DFT results

According to DFT (r2SCAN), Ba2Sr2Pt3 (C2/m) has a reflectivity at 450 nm of 39 %, a reflectivity at 550 nm of 33 %, a reflectivity at 633 nm of 33 % and a reflectivity at 650 nm of 34 %.
According to r2SCAN shifted to the HSE06 gap, CaTmCuSe3 (Cmcm) (remark: 4f levels left out) has a calculated absorption onset relative to the band gap of 0.75 eV, an E_onset (direct absorption, α = 10/μm) of 3.57 eV, a direct contribution to the absorption coefficient at 589 nm of 0.00 per μm and a η_max of an ideal 0.5 μm thick solar cell (direct transitions only) of 9.9 %.
At the r2SCAN+U+rVV10 shifted to the HSE06 gap level, CsMgTiI6 (C2) shows a calculated absorption onset relative to the band gap of 0.31 eV, an E_onset (direct absorption, α = 10/μm) of 3.58 eV, a direct contribution to the absorption coefficient at 589 nm of 0.00 per μm and a η_max of an ideal 0.5 μm thick solar cell (direct transitions only) of 9.0 %.
According to hybrid DFT (HSE06), LaPdCuSb2 (P4/nmm) has a calculated band-gap energy of 0.0 eV.
At the DFT (r2SCAN) level, Mg2PdIn5 (Cmcm) shows an interband contribution to ε2 at 0.5 eV of 102, an interband contribution to ε2 at 0.75 eV of 111, an interband contribution to ε2 at 1 eV of 95, an interband contribution to ε2 at 1.25 eV of 74, an interband contribution to ε2 at 1.5 eV of 45 and an interband contribution to ε2 at 2 eV of 21.
According to DFT (r2SCAN), Ti6InSb2 (P-62m) has an unscreened plasma energy of the conduction electrons of 1.98 eV, a minimum principal-axis bare plasma energy ħω_p,min of 1.36 eV, a lowest bulk plasmon energy of 16.48 eV, a plasmonic FOM (−Re ε/Im ε) at 633 nm of 0.03, a solar energy absorption of an opaque layer of 44 % and a T_vis of a 10 nm film of 28 %.
At the r2SCAN+rVV10 level, Bi2Cu2ScO4Te2 (I4/mmm) shows a minimum Bi–O interatomic distance of 2.21 angstrom, a minimum Sc–O interatomic distance of 2.29 angstrom and a minimum Cu–Te interatomic distance of 2.59 angstrom.
At the r2SCAN+U level, KLaPuBr6 (P-31c) shows a number of electrons in occupied 5f states per Pu atom of 5.9, a centroid of the occupied Pu 5f PDOS (E_VBM = 0) of -0.34 eV, a number of electrons in occupied 4p states per Br atom of 5.4 and a centroid of the occupied Br 4p PDOS (E_VBM = 0) of -4.80 eV.
According to r2SCAN+rVV10, AuGe2Se2 (C2/m) has an Au 5d PDOS at EF (states/eV/Au atom) of 0.11, a Ge 4s PDOS at EF (states/eV/Ge atom) of 0.090, a Ge 4p PDOS at EF (states/eV/Ge atom) of 0.14 and a Se 4p PDOS at EF (states/eV/Se atom) of 0.24.
At the DFT (r2SCAN) level, Y4Fe4Co12B3C (P-6m2) shows a mean atomic volume of 12 A^3/atom.
According to DFT (r2SCAN), Ba3SrAu4 (Im-3m) has an electronic DOS at the Fermi energy of 0.76 per eV per atom.
At the DFT (r2SCAN) level, Ti5CrRh4 (P4/mmm) shows an elastic stiffness constant C11 of 203 GPa, an elastic stiffness constant C12 of 205 GPa, an elastic stiffness constant C13 of 145 GPa, an elastic stiffness constant C33 of 295 GPa, an elastic stiffness constant C44 of 63.1 GPa and an elastic stiffness constant C66 of 72.7 GPa.
According to DFT (r2SCAN), NbNi8 (I4/mmm) has a real part of the dielectric constant at a wavelength of 633 nm of -9.3 and an imaginary part of the dielectric function at 633 nm of 34.
According to DFT (r2SCAN), SrY2Ge2 (P4/mbm) has a real part of the dielectric constant at a wavelength of 633 nm of 7.2 and an imaginary part of the dielectric function at 633 nm of 16.
According to r2SCAN+U, InCrTeO6 (P-31c) has a ΔE to next VB (same spin) of 0.01 eV.
At the DFT (r2SCAN) level, Nb3FeB7 (Cmcm) shows a number of electrons in occupied 4d states per Nb atom of 4.1, a band center ε_4d − EF of occupied Nb states of -4.27 eV, a number of electrons in occupied 3d states per Fe atom of 6.9, a band center ε_3d − EF of occupied Fe states of -2.65 eV, a number of electrons in occupied 2p states per B atom of 2.5 and a band center ε_2p − EF of occupied B states of -6.06 eV.
According to DFT (r2SCAN), Ba2AlGe2 (Ibam) has a λ_dip (reflectance) of 420 nm and a reflectance at the dip of 36 %.
At the r2SCAN+rVV10 level, La2Ni2I (P-6m2) shows a plasma frequency of 2.38 eV, a square root of the mean-square Fermi velocity of 2.54 ×10⁵ m/s, a ρ0λ product of 23.0 ×10⁻¹⁶ Ω m², a minimum plasma energy ħω_p of 1.45 eV, a max. plasma freq. of 2.72 eV and a product of resistivity and electron mean free path along the most favourable axis of 17.7 ×10⁻¹⁶ Ω m².
According to DFT (r2SCAN), AcPtH2 (R-3m) has a λ_dip (reflectance) of 490 nm and a reflectance at the dip of 7 %.
At the r2SCAN+rVV10 level, C5H4BrNO (Pna2_1) shows an E_above_hull of 320 meV per atom, a cohesive energy of the solid of 4.90 eV per atom and a density of 2.08 g cm⁻³.
At the DFT (r2SCAN) level, Cu4SnS4 (P2_1/c) shows a calculated minimum vertical band gap in the presence of SOC of 0.07 eV. As measured, Cu4SnS4 (Pnma) has a band gap of 0.92 eV.
According to r2SCAN+rVV10, C8H4Cu3N7 (C2/c) has a conduction-band effective mass of 22.00 m₀.
According to hybrid DFT (HSE06), CsCoVF6 (P-1) has a calculated band-gap energy of 3.6 eV.
At the DFT (r2SCAN) level, FePd6Te (P4/mmm) shows a magnetization of 0.42 T and a degree of spin polarisation at the Fermi energy of -50 %.